Compound  Symmetry  Case  Method  Remark  Result
orthorhombic IrSi (iridium monosilicide)  #62  Bi diffusing by the vacancy mechanism, at a Si lattice site with a paired Si vacancy, cell axes ordered b < a < c, rich limits bounded by the pure elements or by spontaneously forming vacancies, no competing compounds included  RPBE on r2SCAN geometries  the same calculation in r2SCAN missed its lab check; an upper bound; diffusion in real samples may be far faster  activation energy of diffusion with equilibrium vacancies, Ir-rich 2.72 eV; activation energy of diffusion with equilibrium vacancies, Si-rich 4.04 eV
NiSi2  Fm-3m  Pt migration by the vacancy mechanism, on Si's site, paired with a vacancy of Si, rich limits set by the pure elements or spontaneous vacancies, ignoring other compounds  RPBE on r2SCAN geometries  the same calculation in r2SCAN missed its lab check; a lower, disordered structure isn't counted; may not be converged with the cell's size; an upper bound; diffusion in real samples may be far faster  activation energy of diffusion with equilibrium vacancies, Ni-rich 1.86 eV; activation energy of diffusion with equilibrium vacancies, Si-rich 2.33 eV
hexagonal NbN (niobium(III) nitride)  #187  Ag diffusing by the vacancy mechanism, N sublattice, paired with V_N, rich limits at the elemental references or the onset of spontaneous vacancy formation, other compounds not considered  optB86b-vdW on r2SCAN geometries  the same calculation in r2SCAN missed its lab check; an upper bound; diffusion in real samples may be far faster  activation energy of diffusion with equilibrium vacancies, Nb-rich 4.05 eV; activation energy of diffusion with equilibrium vacancies, N-rich 6.72 eV
cubic Mo3Si (trimolybdenum silicide)  #223  Ni diffusing by the vacancy mechanism, Mo sublattice, paired with V_Mo, rich limits at the elemental references or the onset of spontaneous vacancy formation, other compounds not considered  RPBE on r2SCAN geometries  the same calculation in r2SCAN missed its lab check; an upper bound; diffusion in real samples may be far faster  activation energy of diffusion with equilibrium vacancies, Mo-rich 3.59 eV; activation energy of diffusion with equilibrium vacancies, Si-rich 3.19 eV
cubic ZrN (zirconium(III) nitride)  #225  Ca diffusing by the vacancy mechanism, Zr sublattice, paired with V_Zr, rich limits at the elemental references or the onset of spontaneous vacancy formation, other compounds not considered  optB86b-vdW on r2SCAN geometries  the same calculation in r2SCAN missed its lab check; diffusion in real samples may be far faster  activation energy of diffusion with equilibrium vacancies, Zr-rich 7.31 eV; activation energy of diffusion with equilibrium vacancies, N-rich 4.49 eV
hexagonal ZrB2 (zirconium boride)  #191  Y diffusing by the vacancy mechanism, Zr sublattice, paired with V_Zr, rich limits at the elemental references or the onset of spontaneous vacancy formation, other compounds not considered  optB86b-vdW on r2SCAN geometries  the same calculation in r2SCAN missed its lab check; may not be converged with the cell's size; diffusion in real samples may be far faster  activation energy of diffusion with equilibrium vacancies, Zr-rich 11.47 eV; activation energy of diffusion with equilibrium vacancies, B-rich 8.31 eV
WC  P-6m2  Au migration by the vacancy mechanism, on W's site, paired with a vacancy of W, rich limits set by the pure elements or spontaneous vacancies, ignoring other compounds  RPBE on r2SCAN geometries  the same calculation in r2SCAN missed its lab check; diffusion in real samples may be far faster  activation energy of diffusion with equilibrium vacancies, W-rich 9.02 eV; activation energy of diffusion with equilibrium vacancies, C-rich 8.61 eV
tetragonal MoSi2 (moly disilicide)  #139  Be diffusing by the vacancy mechanism, Si sublattice, paired with V_Si, rich limits at the elemental references or the onset of spontaneous vacancy formation, other compounds not considered  PBEsol on r2SCAN geometries  the same calculation in r2SCAN missed its lab check; may not be converged with the cell's size; diffusion in real samples may be far faster  activation energy of diffusion with equilibrium vacancies, Mo-rich 2.71 eV; activation energy of diffusion with equilibrium vacancies, Si-rich 3.62 eV
RuSi  Pm-3m  Re migration by the vacancy mechanism, on Ru's site, paired with a vacancy of Ru, rich limits set by the pure elements or spontaneous vacancies, ignoring other compounds  optB86b-vdW on r2SCAN geometries  the same calculation in r2SCAN missed its lab check; diffusion in real samples may be far faster  activation energy of diffusion with equilibrium vacancies, Ru-rich 5.59 eV; activation energy of diffusion with equilibrium vacancies, Si-rich 4.99 eV
cubic AlMo3  #223  Re diffusing by the vacancy mechanism, Mo sublattice, paired with V_Mo, rich limits at the elemental references or the onset of spontaneous vacancy formation, other compounds not considered  PBEsol on r2SCAN geometries  the same calculation in r2SCAN missed its lab check; an upper bound; diffusion in real samples may be far faster  activation energy of diffusion with equilibrium vacancies, Mo-rich 6.73 eV; activation energy of diffusion with equilibrium vacancies, Al-rich 6.41 eV
PtAl2  Fm-3m  Ag migration by the vacancy mechanism, on Al's site, paired with a vacancy of Al, rich limits set by the pure elements or spontaneous vacancies, ignoring other compounds  r²SCAN  this method missed its lab check; diffusion in real samples may be far faster  activation energy of diffusion with equilibrium vacancies, Pt-rich 1.98 eV; activation energy of diffusion with equilibrium vacancies, Al-rich 3.43 eV
hexagonal MoP (molybdenum monophosphide)  #187  Au diffusing by the vacancy mechanism, P sublattice, paired with V_P, rich limits at the elemental references or the onset of spontaneous vacancy formation, other compounds not considered  optB86b-vdW on r2SCAN geometries  the same calculation in r2SCAN missed its lab check; diffusion in real samples may be far faster  activation energy of diffusion with equilibrium vacancies, Mo-rich 3.43 eV; activation energy of diffusion with equilibrium vacancies, P-rich 4.80 eV
orthorhombic Ni2Si (dinickel silicide)  #62  Sn diffusing by the vacancy mechanism, at a Ni lattice site with a paired Ni vacancy, cell axes ordered b < a < c, rich limits bounded by the pure elements or by spontaneously forming vacancies, no competing compounds included  PBEsol on r2SCAN geometries  the same calculation in r2SCAN missed its lab check; an upper bound; diffusion in real samples may be far faster  activation energy of diffusion with equilibrium vacancies, Ni-rich 2.26 eV; activation energy of diffusion with equilibrium vacancies, Si-rich 1.33 eV
Os  P63/mmc  Ta migration by the vacancy mechanism, on Os's site, paired with a vacancy of Os  RPBE on r2SCAN geometries  the same calculation in r2SCAN missed its lab check on differences between solutes  Q with thermal equilibrium vacancies 5.91 eV; diffusion activation energy at constant vacancy concentration 2.83 eV
HfB2  P6/mmm  Ag migration by the vacancy mechanism, on Hf's site, paired with a vacancy of Hf, rich limits set by the pure elements or spontaneous vacancies, ignoring other compounds  PBEsol on r2SCAN geometries  the same calculation in r2SCAN missed its lab check; may not be converged with the cell's size; diffusion in real samples may be far faster  activation energy of diffusion with equilibrium vacancies, Hf-rich 10.33 eV; activation energy of diffusion with equilibrium vacancies, B-rich 7.09 eV
orthorhombic TiSi2 (titanium disilicide)  #63  Ir diffusing by the vacancy mechanism, on the Si site, paired with a V_Si, axes a < c < b, rich limits from the pure elements or spontaneous vacancy formation, competing phases ignored  PBEsol on r2SCAN geometries  the same calculation in r2SCAN missed its lab check; diffusion in real samples may be far faster  activation energy of diffusion with equilibrium vacancies, Ti-rich 1.52 eV; activation energy of diffusion with equilibrium vacancies, Si-rich 2.53 eV
hexagonal Hf (hafnium metal)  #194  Sn diffusing by the vacancy mechanism, substitutional on the Hf site, paired with V_Hf  RPBE on r2SCAN geometries  the same calculation in r2SCAN missed its lab check on differences between solutes  Q with thermal equilibrium vacancies 3.05 eV; diffusion activation energy at constant vacancy concentration 0.81 eV
cubic TiN (titanium(III) nitride)  #225  Hf diffusing by the vacancy mechanism, Ti sublattice, paired with V_Ti, rich limits at the elemental references or the onset of spontaneous vacancy formation, other compounds not considered  optB86b-vdW on r2SCAN geometries  the same calculation in r2SCAN missed its lab check; diffusion in real samples may be far faster  activation energy of diffusion with equilibrium vacancies, Ti-rich 7.02 eV; activation energy of diffusion with equilibrium vacancies, N-rich 4.50 eV
cubic RuAl (ruthenium monoaluminide)  #221  Cr diffusing by the vacancy mechanism, Ru sublattice, paired with V_Ru, rich limits at the elemental references or the onset of spontaneous vacancy formation, other compounds not considered  optB86b-vdW on r2SCAN geometries  the same calculation in r2SCAN missed its lab check; an upper bound; diffusion in real samples may be far faster  activation energy of diffusion with equilibrium vacancies, Ru-rich 3.78 eV; activation energy of diffusion with equilibrium vacancies, Al-rich 2.53 eV
orthorhombic RhSi (rhodium monosilicide)  #62  Mo diffusing by the vacancy mechanism, at a Rh lattice site with a paired Rh vacancy, cell axes ordered b < a < c, rich limits bounded by the pure elements or by spontaneously forming vacancies, no competing compounds included  PBEsol on r2SCAN geometries  the same calculation in r2SCAN missed its lab check; an upper bound; diffusion in real samples may be far faster  activation energy of diffusion with equilibrium vacancies, Rh-rich 5.45 eV; activation energy of diffusion with equilibrium vacancies, Si-rich 3.68 eV
cubic HfN (hafnium(III) nitride)  #225  Ir diffusing by the vacancy mechanism, N sublattice, paired with V_N, rich limits at the elemental references or the onset of spontaneous vacancy formation, other compounds not considered  RPBE on r2SCAN geometries  the same calculation in r2SCAN missed its lab check; diffusion in real samples may be far faster  activation energy of diffusion with equilibrium vacancies, Hf-rich 2.93 eV; activation energy of diffusion with equilibrium vacancies, N-rich 3.69 eV
hexagonal V2AlC (vanadium aluminium carbide)  #194  Mg diffusing by the vacancy mechanism, substitutional on the Al site, paired with V_Al  RPBE on r2SCAN geometries  the same calculation in r2SCAN missed its lab check; diffusion in real samples may be far faster  activation energy for diffusion including the vacancy formation energy relative to bulk aluminum 3.50 eV
TiB2  P6/mmm  V migration by the vacancy mechanism, on Ti's site, paired with a vacancy of Ti, rich limits set by the pure elements or spontaneous vacancies, ignoring other compounds  optB86b-vdW on r2SCAN geometries  the same calculation in r2SCAN missed its lab check; may not be converged with the cell's size; diffusion in real samples may be far faster  activation energy of diffusion with equilibrium vacancies, Ti-rich 11.12 eV; activation energy of diffusion with equilibrium vacancies, B-rich 7.83 eV
orthorhombic TiSi (titanium monosilicide)  #62  Ge diffusing by the vacancy mechanism, replacing silicon, paired with a silicon vacancy, axes b < c < a, rich limits from the pure elements or spontaneous vacancy formation, competing compounds not considered  RPBE on r2SCAN geometries  the same calculation in r2SCAN missed its lab check; diffusion in real samples may be far faster  activation energy of diffusion with equilibrium vacancies, Ti-rich 3.75 eV; activation energy of diffusion with equilibrium vacancies, Si-rich 5.23 eV
hexagonal VN (vanadium(III) nitride)  #187  Rh diffusing by the vacancy mechanism, substitutional on the V site, paired with a V vacancy, chemical potentials limited by the elemental phases or spontaneous vacancy formation, competing compounds neglected  PBEsol on r2SCAN geometries  the same calculation in r2SCAN missed its lab check; diffusion in real samples may be far faster  activation energy of diffusion with equilibrium vacancies, V-rich 7.17 eV; activation energy of diffusion with equilibrium vacancies, N-rich 4.42 eV
cubic TaC (tantalum(IV) carbide)  #225  Os diffusing by the vacancy mechanism, C sublattice, paired with V_C, rich limits at the elemental references or the onset of spontaneous vacancy formation, other compounds not considered  optB86b-vdW on r2SCAN geometries  the same calculation in r2SCAN missed its lab check; diffusion in real samples may be far faster  activation energy of diffusion with equilibrium vacancies, Ta-rich 2.53 eV; activation energy of diffusion with equilibrium vacancies, C-rich 3.13 eV
hexagonal MoC (molybdenum monocarbide)  #187  Ga diffusing by the vacancy mechanism, Mo sublattice, paired with V_Mo, rich limits at the elemental references or the onset of spontaneous vacancy formation, other compounds not considered  r²SCAN  this method missed its lab check; diffusion in real samples may be far faster  activation energy of diffusion with equilibrium vacancies, Mo-rich 8.10 eV; activation energy of diffusion with equilibrium vacancies, C-rich 7.67 eV
cubic TiRu  #221  Ge diffusing by the vacancy mechanism, Ru sublattice, paired with V_Ru, rich limits at the elemental references or the onset of spontaneous vacancy formation, other compounds not considered  optB86b-vdW on r2SCAN geometries  the same calculation in r2SCAN missed its lab check; an upper bound; diffusion in real samples may be far faster  activation energy of diffusion with equilibrium vacancies, Ru-rich 6.54 eV; activation energy of diffusion with equilibrium vacancies, Ti-rich 5.01 eV
cubic NbC (columbium carbide)  #225  Mn diffusing by the vacancy mechanism, Nb sublattice, paired with V_Nb, rich limits at the elemental references or the onset of spontaneous vacancy formation, other compounds not considered  r²SCAN  this method missed its lab check; diffusion in real samples may be far faster  activation energy of diffusion with equilibrium vacancies, Nb-rich 7.47 eV; activation energy of diffusion with equilibrium vacancies, C-rich 7.41 eV
cubic RhAl (rhodium aluminide)  #221  Y diffusing by the vacancy mechanism, Al sublattice, paired with V_Al, rich limits at the elemental references or the onset of spontaneous vacancy formation, other compounds not considered  r²SCAN  this method missed its lab check; an upper bound; diffusion in real samples may be far faster  activation energy of diffusion with equilibrium vacancies, Rh-rich 1.92 eV; activation energy of diffusion with equilibrium vacancies, Al-rich 3.70 eV
NbAl3  I4/mmm  Na migration by the vacancy mechanism, on Al's site, paired with a vacancy of Al, rich limits set by the pure elements or spontaneous vacancies, ignoring other compounds  r²SCAN  this method missed its lab check; an upper bound; diffusion in real samples may be far faster  activation energy of diffusion with equilibrium vacancies, Nb-rich 3.30 eV; activation energy of diffusion with equilibrium vacancies, Al-rich 3.94 eV
Au  Fm-3m  Cu migration by the vacancy mechanism, on Au's site, paired with a vacancy of Au  PBEsol on r2SCAN geometries  the same calculation in r2SCAN missed its lab check on differences between solutes  Q with thermal equilibrium vacancies 1.29 eV; diffusion activation energy at constant vacancy concentration 0.63 eV